amorphous oxide of Ga and Zn in the atomic ratio 1:2, Ga atom (bonded to 4 O; to 5 O without the defect; 3.38 Å from the defect) at an O vacancy holding two H (charge 0; as two H on metals; the missing O was bonded to 2 Ga and 1 Zn; nearest metals Ga at 1.8 Å, Zn at 2.0 Å, Zn at 2.5 Å, Zn at 2.6 Å and Zn at 3.5 Å) / LAK on r²SCAN geometries (remark: such values missed their lab check; a learned potential made the glass; includes a lasting rearrangement of the glass) / ⁷¹Ga quadrupolar coupling constant C_Q: -6.3 MHz
In-Ga-Zn oxide (amorphous, 1:1:2 metal atomic ratio), Ga atom (bonded to 4 O; 3.27 Å from the defect) at interstitial H (charge -1; as H on metal; nearest metals Zn at 1.7 Å, In at 1.9 Å, Zn at 3.2 Å, Ga at 3.3 Å and Ga at 3.3 Å) / HSE06 on r²SCAN geometries (remark: such values missed their lab check; a learned potential made the glass; usually not the lowest form at this charge) / ⁷¹Ga quadrupolar coupling constant C_Q: -8.3 MHz
low-density a-InGaZnO4 model with ρ = 4.75 g·cm⁻³, Ga atom (bonded to 4 O; 3.94 Å from the defect) at an O vacancy holding two H (charge +2; as one H on metal and a hydroxyl; the missing O was bonded to 2 In, 1 Ga and 1 Zn; nearest metals Zn at 2.0 Å, Ga at 2.1 Å, In at 2.6 Å, In at 2.7 Å and Ga at 3.3 Å) / r²SCAN (remark: such values missed their lab check; a learned potential made the glass) / ⁷¹Ga quadrupolar coupling constant C_Q: 10.3 MHz / ηQ: 0.63
In-Ga-Zn oxide (amorphous, 4:2:3 metal atomic ratio), Ga atom (bonded to 4 O; 3.22 Å from the defect) at interstitial H (charge -1; as a hydroxyl; nearest metals Zn at 2.3 Å, Ga at 2.5 Å, Zn at 2.6 Å, In at 2.8 Å and Zn at 2.9 Å) / HSE06 on r²SCAN geometries (remark: such values missed their lab check; a learned potential made the glass; it may ionize in a larger cell; metals trap two of the electrons, and in HSE06 such forms are almost never as stable as charge +1; includes a lasting rearrangement of the glass) / ⁷¹Ga quadrupolar coupling constant C_Q: 10.3 MHz